Q: What does BLYP give for CaLa4Ag5 in P4/mmm (remark: doubtful: it includes the strain energy of another functional's geometry)?
A: The formation energy per atom is -0.3 eV atom⁻¹.

Q: What does DFT (r2SCAN) give for Pt2Co4Ni3IrAl10 in Cm (remark: doubtful)?
A: The formation energy per atom is -0.7 eV atom⁻¹.

Task: estimate the MACE-MPA-0 (machine-learned potential) result for Fe5SiGe2 in I4/mmm.
Answer: formation energy per atom -0.1 eV atom⁻¹

Task: estimate the DFT (LDA) result for NbTiSc2Ge2 in P-4m2 (remark: doubtful: it includes the strain energy of another functional's geometry).
Answer: formation energy per atom -0.7 eV atom⁻¹

Task: estimate the hybrid DFT (HSE06) result for AlB2 in P6/mmm (remark: doubtful: it includes the strain energy of another functional's geometry).
Answer: formation energy per atom 0.0 eV atom⁻¹
Experimentally, it has a formation enthalpy of -67 kJ/mol (hexagonal).

Task: estimate the DFT-PBEsol result for ScTi3Co2Ni6 in Cm.
Answer: formation energy per atom -0.4 eV atom⁻¹

Task: estimate the r2SCAN-L result for BeMgSi2P4 in I-4.
Answer: formation energy per atom -0.4 eV atom⁻¹

Task: estimate the SOGGA result for NiPd2F8 in C2/m (remark: not the ground state; doubtful: it includes the strain energy of another functional's geometry).
Answer: formation energy per atom -1.3 eV atom⁻¹